We ran BLYP on rhombohedral AuPd (space group R-3m, #166) and found that its N(E) within ~0.2 eV of EF is 0.673 states/eV per atom and its ⟨vF⟩ is 4.820 10⁵ m/s.

We ran PBE on hexagonal WTa2N3 (space group P-6, #174) (-0.75% uniaxial strain along [0001]) and found that its N(E) within ~0.2 eV of EF is 0.382 states/eV per atom, its E(ε) − E(0) is 0.972 meV atom⁻¹ and its σ (uniaxial, tension positive) is -3.657 GPa.

When Ni2In-type InCu2 (at 5 GPa) is calculated with r2SCAN, the N(E) within ~0.2 eV of EF is 0.179 states/eV per atom.

When monoclinic NiPtGeSi (space group Pm, #6) (+2% biaxial strain in the (010) plane) is calculated with PBE, the N(E) within ~0.2 eV of EF is 0.384 states/eV per atom, the E(ε) − E(0) is 6.584 meV atom⁻¹ and the mean biaxial stress (tension positive) is 3.621 GPa.

We ran PBEsol on orthorhombic Cr2LaB6 (space group Immm, #71) (on the lattice of ThCr2B6) and found that its N(E) within ~0.2 eV of EF is 0.437 states/eV per atom.

When tetragonal AlRuCe2O6 (space group P4/mmm, #123) is calculated with PBE, the N(E) within ~0.2 eV of EF is 1.275 states/eV per atom, the spin polarization P close to the Fermi level is 79.87 % and the highest spin magnetic moment among all atomic sites is 0.824 μB.

When B20 NiSi (space group P213) is calculated with optB88-vdW, the N(E) within ~0.2 eV of EF is 0.327 states/eV per atom.

We ran LDA on rhombohedral Ag4AsBr (space group R-3m, #166) and found that its N(E) within ~0.2 eV of EF is 0.172 states/eV per atom.

We ran PBE on hexagonal FeSc2O3S (space group P-6m2, #187) (remark: doubtful) and found that its N(E) within ~0.2 eV of EF is 0.122 states/eV per atom and its spin polarization P close to the Fermi level is -34.25 %.

When monoclinic Cd2Mg (space group C2/m, #12) (-1% biaxial strain in the (001) plane) is calculated with r2SCAN, the N(E) within ~0.2 eV of EF is 0.247 states/eV per atom.

We ran PBE on C15 Co2Nb (space group Fd-3m, #227) (-2.25% biaxial strain in the (110) plane) and found that its N(E) within ~0.2 eV of EF is 1.569 states/eV per atom, its E(ε) − E(0) is 18.85 meV atom⁻¹ and its mean biaxial stress (tension positive) is -10.71 GPa.

When TiSnTe4 (space group P3m1) is calculated with rev-vdW-DF2, the N(E) within ~0.2 eV of EF is 0.595 states/eV per atom.

We ran r2SCAN+rVV10 on rhombohedral Al2Ru4NbTi (space group R-3m, #166) and found that its N(E) within ~0.2 eV of EF is 0.540 states/eV per atom.

We ran revPBE on cubic AlNi2Mo (space group Fm-3m, #225) and found that its N(E) within ~0.2 eV of EF is 0.868 states/eV per atom and its ⟨vF⟩ is 3.076 10⁵ m/s.

When beta-lithium aluminide is calculated with SCAN, the N(E) within ~0.2 eV of EF is 0.128 states/eV per atom.

We ran TPSS on orthorhombic Ti2TaHfSi4 (space group Pmm2, #25) and found that its N(E) within ~0.2 eV of EF is 0.532 states/eV per atom.

We ran PBEsol on hexagonal ReNbS2Se2 (space group P-6m2, #187) and found that its N(E) within ~0.2 eV of EF is 0.703 states/eV per atom.

We ran LDA on monoclinic Si4GeSn3 (space group Cm, #8) (-4.5% biaxial strain in the (001) plane, other dimensions held) and found that its N(E) within ~0.2 eV of EF is 0.165 states/eV per atom, its E(ε) − E(0) is 52.95 meV atom⁻¹ and its mean biaxial stress (tension positive) is -8.325 GPa.

We ran r2SCAN on TaSiC2 (space group P63mc) and found that its N(E) within ~0.2 eV of EF is 0.333 states/eV per atom.

When tetragonal PtW (space group P4/mmm, #123) is calculated with optB88-vdW, the N(E) within ~0.2 eV of EF is 0.733 states/eV per atom and the ⟨vF⟩ is 4.560 10⁵ m/s.

When Au4NF (space group I-4m2) is calculated with r2SCAN, the N(E) within ~0.2 eV of EF is 0.301 states/eV per atom.

We ran LDA on tetragonal Al2CuTa (space group I4/mmm, #139) and found that its N(E) within ~0.2 eV of EF is 1.155 states/eV per atom and its ⟨vF⟩ is 2.673 10⁵ m/s.

When cubic SrCs3 (space group Pm-3m, #221) (on the lattice of Rb3Sr) is calculated with PBEsol, the N(E) within ~0.2 eV of EF is 1.357 states/eV per atom, the ⟨vF⟩ is 2.875 10⁵ m/s, the isotropic shear modulus μ (Hill approximation) is 2.16 GPa, the aggregate Young's modulus Y (VRH) is 5.62 GPa, the elastic stiffness c11 is 5.71 GPa and the elastic stiffness c12 is 4.17 GPa.

When orthorhombic PbHgLa2Si2 (space group Imm2, #44) (+1.5% uniaxial strain along [100]) is calculated with PBE, the N(E) within ~0.2 eV of EF is 0.363 states/eV per atom.

When hexagonal Ru3LuSi2 (space group P6/mmm, #191) is calculated with SCAN (remark: doubtful), the N(E) within ~0.2 eV of EF is 0.756 states/eV per atom.

We ran PBEsol on monoclinic FeCrB8 (space group P2/m, #10) and found that its N(E) within ~0.2 eV of EF is 0.196 states/eV per atom.

When cubic AlCu (space group Pm-3m, #221) is calculated with PBE, the N(E) within ~0.2 eV of EF is 0.349 states/eV per atom, the ⟨vF⟩ is 8.436 10⁵ m/s, the directionally averaged bare plasma frequency is 7.692 eV and the orientationally averaged ρλ figure of merit is 8.464 10⁻¹⁶ Ω m².

When CdTi4P4S (space group I4/mmm) (at 4 GPa) is calculated with TPSS, the N(E) within ~0.2 eV of EF is 0.635 states/eV per atom.

We ran revTPSS on monoclinic Ni3Pt (space group P2/m, #10) (at 12 GPa) and found that its N(E) within ~0.2 eV of EF is 1.229 states/eV per atom, its ⟨vF⟩ is 3.025 10⁵ m/s, its spin polarization P close to the Fermi level is -50.53 % and its highest spin magnetic moment among all atomic sites is 0.677 μB.

When orthorhombic V2Nb2CN3 (space group Imm2, #44) (+3% uniaxial strain along [001], other dimensions held) is calculated with PBE, the N(E) within ~0.2 eV of EF is 0.512 states/eV per atom.

We ran PBE+SOC on L12 ScGa3 (space group Pm-3m) (on the lattice of ScAl3) and found that its N(E) within ~0.2 eV of EF is 0.418 states/eV per atom and its ⟨vF⟩ is 6.895 10⁵ m/s.

When tetragonal ZrTi3CrN5 (space group I4mm, #107) (-0.8% biaxial strain in the (001) plane) is calculated with r2SCAN+rVV10, the N(E) within ~0.2 eV of EF is 0.347 states/eV per atom, the spin polarization P close to the Fermi level is -9.54 % and the highest spin magnetic moment among all atomic sites is 2.239 μB.